{"compound": "Pd at the Σ19 (116) symmetric tilt grain boundary about [11̄0] in bcc Mo", "system": "one impurity atom per 0.61 nm²", "method": "PBEsol", "remark": "only its sign in r2SCAN was checked against measurements", "Rice-Wang strengthening energy per solute atom (positive = strengthening, negative = embrittling), solute in its most stable site on either fracture surface [eV]": -0.73}
{"compound": "fcc Cu Σ13 (510)[001] symmetric tilt grain boundary containing Zn", "system": "one impurity atom per 0.98 nm²", "method": "r2SCAN", "remark": "only its sign was checked against measurements", "Rice-Wang strengthening energy per solute atom (positive = strengthening, negative = embrittling), solute in its most stable site on either fracture surface [eV]": -0.12, "change in the Griffith work of interfacial separation due to the solute (most stable site on either fracture surface) [J/m^2]": -0.02}